With LAK on r2SCAN geometries, we obtain for an O atom (bonded to 4 Zn; 3.76 Å from the defect) at interstitial H (charge -1; as a hydroxyl; nearest metals Zn at 2.2 Å, Zn at 2.2 Å, Zn at 2.6 Å, In at 2.7 Å and In at 2.9 Å) in indium zinc oxide (amorphous, 1 In per 2 Zn) (remark: such values missed their lab check; a learned potential made the glass; it may ionize in a larger cell; metals trap two of the electrons, and in HSE06 such forms are almost never as stable as charge +1) a ¹⁷O quadrupole coupling C_Q (eQV_zz/h) of 0.97 MHz. With transition-state theory with Eckart tunneling on PW6B95-D3(BJ)//ωB97X-D3(BJ), we obtain for the gas-phase abstraction Ru(Me-amd)2(CO)2 + CH3 → Ru(CH3NC(CH3)NCH2)(Me-amd)(CO)2 + CH4 (Me-amd: N,N'-dimethylacetamidinate) (remark: not checked against measurements) a log₁₀ of the rate coefficient in cm³ molecule⁻¹ s⁻¹ at 100 °C in the high-pressure limit of -15.6, a log₁₀ of the rate coefficient in cm³ molecule⁻¹ s⁻¹ at 200 °C in the high-pressure limit of -15.2, a log₁₀ of the rate coefficient in cm³ molecule⁻¹ s⁻¹ at 300 °C in the high-pressure limit of -14.8 and a log₁₀ of the rate coefficient in cm³ molecule⁻¹ s⁻¹ at 400 °C in the high-pressure limit of -14.5. With ωB97M-V/C-PCM//B3LYP-D4, we obtain for the aqueous cleavage of the Si-O bond of SiF-O at a corner of the prism Si6O9, on the edge between its two triangles, whose other corners bear H (a cluster model of SiO2) by water (helped by H3PO4) (3 further explicit waters, etchant at 1 mol/L, associative path) (remark: this method missed its lab check) a Gibbs free energy barrier at 25 °C (largest rise from the reactants or any preceding minimum) of 71.3 kJ/mol and a log10 of the Eyring rate constant per bond (s⁻¹) at 25 °C and 1 M etchant of 0.3. With r²SCAN, we obtain for an O atom (bonded to 3 Ga and 1 Zn; to 2 Ga and 1 Zn without the defect; 3.37 Å from the defect) at an O vacancy with one H 2.1 Å away (charge -1; as H on metal; the missing O was bonded to 3 Ga; the metals nearest to the vacant site are Ga at 1.5 Å, Ga at 1.7 Å, Ga at 2.5 Å, Ga at 3.5 Å and Zn at 3.5 Å) in gallium zinc oxide (amorphous, 5 Ga per 1 Zn) (remark: such values missed their lab check; a learned potential made the glass; metals trap two of the electrons) a ¹⁷O quadrupole coupling C_Q (eQV_zz/h) of -2.79 MHz and an asymmetry η_Q of the quadrupole coupling tensor of 0.63. With r2SCAN+rVV10, we obtain for an unsupported r-HfO2(111) film (R3, 5 cation layers) (indexed on a 5.1 × 5.1 × 5.1 Å cell, with 4 H2O taken up on each face per 44 Å² cell, faces named by its polarization as cut) (remark: not checked against measurements; the film left that phase as it relaxed, and what it became depends on the search; some molecules are loosely bound and turn easily; sensitive to the arrangement of H) an E_vac at the face with positive polarisation charge referenced to E_vac at the face with negative polarisation charge of 0.73 eV. With rev-vdW-DF2, we obtain for the surface reaction Ru(acac)2(CO)2* -> Ru(acac)(CO)2* + acac* on the (10-15) surface of Ru precovered with 5.9 CO per nm² (1.69 nm² cell, acac: acetylacetonate) (remark: this method missed its lab check on clean surfaces' barriers; DFT didn't follow the whole path) an activation energy (E_a) relative to the adsorbed reactant state of 1.37 eV. With r2SCAN ΔSCF on r2SCAN+rVV10 geometries, we obtain for a C atom (in C3H9Si; bonded to 3 H and Si; one of 2 alike) of reacted SiMe3Cl (split into C3H9Si (on O and Y) and Cl (on Y)) on (111)-oriented bixbyite Y2O3 with a bare surface (coverage 0.52 per nm²) (remark: not checked against measurements; other products may be lower) a ΔE_B(C 1s) relative to C bound to one Si and 3 H in gaseous (CH3)3SiCl of -1.25 eV, an initial-state contribution to the C 1s core-level binding-energy shift relative to C bonded to 3 H and Si in gaseous SiMe3Cl of -0.32 eV and a screening contribution to the C 1s binding-energy shift relative to C bonded to 3 H and Si in chlorotrimethylsilane vapour of -0.93 eV. Calculations on a Zn atom (bonded to 4 O; 3.82 Å from the defect) at interstitial H (charge -1; as a hydroxyl; nearest metals Zn at 2.4 Å, Zn at 2.4 Å, Ga at 2.5 Å, Zn at 2.9 Å and Zn at 3.1 Å) in gallium zinc oxide (amorphous, 1 Ga per 2 Zn) with HSE06 on r2SCAN geometries (remark: such values missed their lab check; a learned potential made the glass; metals trap two of the electrons, and in HSE06 such forms are almost never as stable as charge +1; includes a lasting rearrangement of the glass; the sign means little, as η is near 1) yield a ⁶⁷Zn quadrupole coupling C_Q (eQV_zz/h) of -17.2 MHz. With r2SCAN on HSE06 geometries, we obtain for Al on C's site next to N on C's site in C (space group Fd-3m) (charge -1, spin 1/2, about Cs symmetry, nucleus: C with 4 C at 1.53 to 1.54 Å, 3.73 Å from the atom with the most spin, mean of 2 alike) a net spin within the atom's Voronoi cell of 0.011 electrons. Calculations on V-O bond breaking by HF2⁻(aq) in V2O5 modeled as a VO(OH)2-OVO(OH)2 cluster (3 further explicit waters, etchant at 1 mol/L, a path on which the metal first binds the new group) with ωB97M-V/C-PCM//B3LYP-D4 (remark: this method missed its lab check; includes the metal's uptake of water; the metal may hold too few waters; forms with a further bridge, which can be much lower, were left out) yield a Gibbs free energy of the first transition state (V-F bond formation and H transfer) relative to the separated reactants at 25 °C of 29.2 kJ/mol, a relative Gibbs energy of intermediate 1 (bond intact, new group other than H2O on the metal center, 25 °C, separated reactants = 0) of -15.8 kJ/mol, a free energy of intermediate 2, with the bond unbroken and a new non-aqua ligand on the metal centre, relative to the isolated reactants at 25 °C of -13.1 kJ/mol and a free-energy change from the separated reactants to the third intermediate at 25 °C (scissile bond intact, incoming non-water group coordinated to the metal) of 8.0 kJ/mol. Calculations on an In atom (bonded to 5 O; 2.66 Å from the defect) at interstitial H (charge +1; as a hydroxyl; nearest metals Zn at 2.5 Å, In at 2.6 Å, In at 2.7 Å, In at 3.1 Å and Zn at 3.1 Å) in indium zinc oxide (amorphous, 2 In per 1 Zn) with r²SCAN (remark: such values missed their lab check, which had only other elements; a learned potential made the glass; includes a lasting rearrangement of the glass) yield a QCC C_Q for In-115 of 212 MHz and an asymmetry η_Q of the quadrupole coupling tensor of 0.60. With r²SCAN, we obtain for Al at the Mo/TaN coincidence phase boundary, (110) plane of Mo against the N-terminated (0001) plane of WC-type TaN (substituting on the most open Mo site, one solute atom per 1.05 nm², matched at 15:14 surface cells, rotated by 0.4°, TaN strained by 1.4% and -0.7%) (remark: not checked against measurements; an idealized interface, with no sites tried inside the TaN) a segregation energy ΔE_seg from a bulk Mo substitutional site (negative if bound) of 0.00 eV. Calculations on the first intermediate in the aqueous cleavage of the Ge-Ge bond of GeH(OH)2-GeH3 (a cluster model of germanium) by HF2⁻ with NH4⁺ (3 further explicit waters, etchant at 1 mol/L, its parts already together, associative path; at this point: adduct) with B3LYP-D4/C-PCM yield a Ge–Ge distance to the leaving group of 2.434 Å, a Ge-F bond length (entering group) of 1.995 Å and a ∠(new ligand–central atom–leaving group) of 89 °. Calculations on Mo(NH3)P(PF3)3* → Mo(NH3)P(PF3)2* + PF3* on the Mo/N-terminated β-Mo2N(001) surface with r2SCAN+rVV10//rev-vdW-DF2 (remark: the same calculation in rev-vdW-DF2 missed its lab check) yield an activation energy (E_a) relative to the adsorbed reactant state of 1.12 eV. With r2SCAN + harmonic transition-state theory, we obtain for an O vacancy near the interface of SiO2 on the polar faces of GaN (1.2 Å into the amorphous SiO2 from interface 1, the Ga face, (0001), of GaN against SiO2, total charge +2, reaction: H in the O vacancy + H on a nearby anion → the vacancy + H2) (remark: one path at one site in one model; an end point may not be fully relaxed; only H's modes are counted, with one too many at the saddle; no tunnelling; not checked against measurements) a forward H/D kinetic isotope effect at 125 °C of 1.6, a forward H/D kinetic isotope effect at 400 °C of 1.2, a hydrogen/deuterium rate ratio of the back reaction at 125 °C of 0.8 and a hydrogen/deuterium rate ratio of the back reaction at 400 °C of 1.0. Calculations on a substitutional chromium impurity at the niobium site in Nb4N3 (space group I4/mmm) (the lowest of the inequivalent sites) with r²SCAN (remark: not checked against measurements) yield a dissolution energy of Cr with elemental bulk Cr and Nb as reference states of 1.20 eV.